* the gas-phase dissociative electron attachment e⁻ + CoCp(CO)(N2) → CoCp(N2)⁻ + CO: r2SCAN-D4//ωB97X-D3(BJ) (remark: not checked against measurements; the double hybrid and the other functionals disagree; a ground state's spin is unsure) thermochemical reaction threshold ΔE(0 K) 0.93 eV
* (101) surface of α-cristobalite SiO2 with a single-silanol density of 4.9 nm⁻², C atom (in C6H14O3V; bonded to 3 H and C; one of 4 alike) of the adsorbed product of the step O-H* + VO(OiPr)3 → O-VO(OiPr)2* + iPrOH, adsorbate coverage of 0.61 per nm²: r2SCAN on r2SCAN+rVV10 geometries (remark: the product may have lower forms) Bader charge on C in the ground state 0.03 e, final-state Bader charge of C, including the core-hole charge -1.10 e, screening electrons gained by the adsorbate with the core hole (Bader count, which overstates charge transfer) 0.09, CLS_max − CLS_min for C 1s over like atoms (initial state) 0.18 eV
* reaction Ir(acac)(CO)2* + O* → Ir(CO)2* + CH3C(O)2CHC(CH3)O* on Ir(211), acac: acetylacetonate: optB88-vdW//rev-vdW-DF2 (remark: this method puts whole depositions too far uphill) energy change of the surface reaction, each species adsorbed on its own 0.56 eV
* aqueous [Ru(C3H4N2)(H2O)5]³⁺ ion, octahedral, doublet, ligand bound by 1 ring N, protonated at ring N; ligand, in any protonation state: imidazole: ωB97M-V/SMD//B3LYP-D4 with no outer waters HOMO energy -9.731 eV, LUMO energy level (E_LUMO, potentially a diffuse state) -1.835 eV, ΔG_solv (implicit solvent) -1806.8 kJ mol⁻¹, μ about the COM 9.52 D
* 2H-WSe2 (P63/mmc), Cl on Se's site next to O on Se's site, 2H polytype, at the measured lattice, charge +1, atom: O with 3 W at 2.06 to 2.07 Å, part of the defect: PBEsol ΔSCF on r2SCAN geometries (remark: such values missed their lab check) O 1s binding energy minus that of oxygen substituting for selenium in charge state 0 0.57 eV
* gaseous ClCO, name: chloroformyl radical: ωB97X-D3(BJ) zero-point energy correction 0.185 eV
* W(110), with half a layer of O in threefold hollows (2×1), etch step *W + *OH + HCl(g) → *W-Cl + H2O(g) (HCl turning OH into H2O; once the site has reacted with 1 HCl), A = 1.13 nm² per surface cell: RPBE//r2SCAN+rVV10 (remark: not checked against measurements; a lower path may exist) Ea from the adsorbed state 0.35 eV, transition state energy with respect to the separated reactants 0.26 eV, backward barrier from the adsorbed product state 0.56 eV
* isolated Mg atom on pristine W2N(001) (tetragonal, prototype β-Mo2N): r2SCAN+rVV10 (remark: this method missed its lab check on barriers; the program warned about an electronic state; the slab's magnetism may be an artefact; the surface is metastable, as it has a lower form) Ed (hopping, easiest direction) 0.570 eV